Simulation summary

When a sheet of Pt2SSe3 in Cm (2 layers) is calculated with HSEsol (remark: doubtful: this k-mesh is coarse for a metal), the ionization energy is 5.85 eV. We ran DFT-HSE06 on the (101) CaSnS$_{2}$ surface in P4/nmm, tetragonal (7.6 Å thick film) and found that its ionization energy is 5.80 eV. We ran DFT (LDA) on the (010) Bi$_{3}$SbTe$_{6}$ surface in P2$_{1}$/m, monoclinic (8.6 Å thick film) and found that its ionization energy is 5.11 eV. When the (11$\bar{2}$0) CsGeSbBr$_{6}$ surface in P312, trigonal (3.6 Å thick film) is calculated with DFT-PBEsol, the ionization energy is 6.00 eV. We ran TASK on a two-dimensional crystal of InGeTe in R$\bar{3}$m, rhombohedral (thickness of 2 layers) and found that its ionization energy is 4.98 eV. We ran DFT-r2SCAN on the (001) cadmium metagermanate perovskite surface in Pnma, orthorhombic (10.5 Å thick film) and found that its ionization energy is 6.85 eV. We ran r2SCAN+D3(BJ) on a sheet of ZrSnS2Se2 in Pmn21 (3 layers) and found that its ionization energy is 6.47 eV. When the (010) SrCa$_{2}$Te$_{3}$ surface in Immm, orthorhombic (9.6 Å thick film) is calculated with DFT-HSE06, the ionization energy is 5.05 eV. When a two-dimensional crystal of ZrSn$_{4}$S$_{10}$ is calculated with DFT-PBEsol, the ionization energy is 6.57 eV. When the (10$\bar{1}$1) SrBi$_{2}$O$_{6}$ surface in P6$_{3}$/mcm, hexagonal (6.6 Å thick film) is calculated with DFT-r2SCAN, the ionization energy is 7.05 eV. We ran HSE12s on the (001) Li$_{4}$SeO$_{5}$ surface in C2/c, monoclinic (3.9 Å thick film) and found that its ionization energy is 6.87 eV. We ran DFT (LDA) on the (100) surface of CdHgS2 in P-4m2 (14.5 Å film) and found that its ionization energy is 5.76 eV. We ran vdW-DF-cx on the (100) Al$_{6}$PAs$_{5}$ surface in C2, monoclinic (6.0 Å thick film) and found that its ionization energy is 5.40 eV. When the (100) MgZn$_{5}$O$_{6}$ surface in C2/m, monoclinic (6.4 Å thick film) is calculated with DFT (LDA), the ionization energy is 5.45 eV. When the (110) Si$_{2}$CGe surface in Fmm2, orthorhombic (13.0 Å thick film) is calculated with DFT (LDA), the ionization energy is 4.91 eV. When the (11$\bar{2}$0) In$_{3}$GaPSb$_{3}$ surface in R3m, rhombohedral (8.8 Å thick film) is calculated with HISS, the ionization energy is 5.27 eV.